Calculated properties

We ran r²SCAN on Na5SnAs3 in P21/c, No. 14 and found that its density-of-states mass of conduction electrons is 0.13 m₀, its effective conduction band density of states (300 K) is 1.2e+18 cm^-3, its energy separation between the two lowest conduction bands is 0.55 eV, its hole effective mass mh* is 0.88 m₀, its density of states effective mass of holes is 1.4 m₀ and its valence band effective density of states Nv at 300 K is 4.1e+19 cm^-3.

We ran r²SCAN on Ca2VO3(AsO4) in Cm, No. 8 and found that its density-of-states mass of conduction electrons is 13 m₀, its effective conduction band density of states (300 K) is 1.2e+21 cm^-3, its energy separation between the two lowest conduction bands is 0.01 eV, its hole effective mass mh* is 4.0 m₀, its density of states effective mass of holes is 4.3 m₀ and its valence band effective density of states Nv at 300 K is 2.2e+20 cm^-3.

We ran r²SCAN on AgGa3As2Se2 in P-4m2, No. 115 and found that its density-of-states mass of conduction electrons is 0.068 m₀, its effective conduction band density of states (300 K) is 4.4e+17 cm^-3, its energy separation between the two lowest conduction bands is 1.14 eV, its hole effective mass mh* is 0.67 m₀, its density of states effective mass of holes is 1.5 m₀ and its valence band effective density of states Nv at 300 K is 4.6e+19 cm^-3.

When RhGeF6 in P-1 is calculated with r²SCAN, the density-of-states mass of conduction electrons is 4.6 m₀, the effective conduction band density of states (300 K) is 2.5e+20 cm^-3, the E(next same-spin CB) − E(lowest CB) is 3.58 eV, the energy of the opposite-spin conduction band minimum above the CBM is 0.54 eV, the hole effective mass mh* is 9.1 m₀ and the density of states effective mass of holes is 5.4 m₀.

We ran r2SCAN+U on V5Sb(PO4)6 in P1, No. 1 and found that its density-of-states mass of conduction electrons is 8.6 m₀, its effective conduction band density of states (300 K) is 6.3e+20 cm^-3, its E(next same-spin CB) − E(lowest CB) is 0.09 eV, its energy of the opposite-spin conduction band minimum above the CBM is 0.97 eV, its hole effective mass mh* is 32 m₀ and its density of states effective mass of holes is 8.6 m₀.

We ran r2SCAN+rVV10 on C2H6N6O2 in Cc, No. 9 and found that its density-of-states mass of conduction electrons is 17 m₀, its effective conduction band density of states (300 K) is 1.8e+21 cm^-3, its energy separation between the two lowest conduction bands is 0.00 eV, its hole effective mass mh* is 6.1 m₀, its density of states effective mass of holes is 7.2 m₀ and its valence band effective density of states Nv at 300 K is 4.8e+20 cm^-3.

We ran r²SCAN on Ag2Cr2SbS6 in C2/m and found that its density-of-states mass of conduction electrons is 4.9 m₀, its effective conduction band density of states (300 K) is 2.7e+20 cm^-3, its E(next same-spin CB) − E(lowest CB) is 0.44 eV, its hole effective mass mh* is 1.8 m₀, its density of states effective mass of holes is 4.3 m₀ and its valence band effective density of states Nv at 300 K is 2.3e+20 cm^-3.

When Eu2Mo4O15 in P-1, No. 2 is calculated with r²SCAN, the density-of-states mass of conduction electrons is 16 m₀, the effective conduction band density of states (300 K) is 1.6e+21 cm^-3, the E(next same-spin CB) − E(lowest CB) is 0.00 eV, the energy of the opposite-spin conduction band minimum above the CBM is 2.35 eV, the hole effective mass mh* is 45 m₀ and the density of states effective mass of holes is 10 m₀.

When (NH4)2SiF6 in P63mc is calculated with r2SCAN+rVV10, the density-of-states mass of conduction electrons is 0.55 m₀, the effective conduction band density of states (300 K) is 1e+19 cm^-3, the energy separation between the two lowest conduction bands is 1.71 eV, the hole effective mass mh* is 25 m₀, the density of states effective mass of holes is 27 m₀ and the valence band effective density of states Nv at 300 K is 3.5e+21 cm^-3.

When LuBiO3 in R-3, No. 148 is calculated with r²SCAN, the density-of-states mass of conduction electrons is 0.92 m₀, the effective conduction band density of states (300 K) is 2.2e+19 cm^-3, the energy separation between the two lowest conduction bands is 2.04 eV, the hole effective mass mh* is 3.5 m₀, the density of states effective mass of holes is 4.5 m₀ and the valence band effective density of states Nv at 300 K is 2.4e+20 cm^-3.

We ran r2SCAN+rVV10 on TlSbBr4 in C2/c, No. 15 and found that its density-of-states mass of conduction electrons is 1.6 m₀, its effective conduction band density of states (300 K) is 5.1e+19 cm^-3, its energy separation between the two lowest conduction bands is 0.41 eV, its hole effective mass mh* is 1.4 m₀, its density of states effective mass of holes is 3.5 m₀ and its valence band effective density of states Nv at 300 K is 1.6e+20 cm^-3.

When Zn2FeWO6 in P21/c, No. 14 is calculated with r2SCAN+U, the density-of-states mass of conduction electrons is 1.8 m₀, the effective conduction band density of states (300 K) is 6e+19 cm^-3, the E(next same-spin CB) − E(lowest CB) is 0.00 eV, the hole effective mass mh* is 25 m₀, the density of states effective mass of holes is 15 m₀ and the valence band effective density of states Nv at 300 K is 1.4e+21 cm^-3.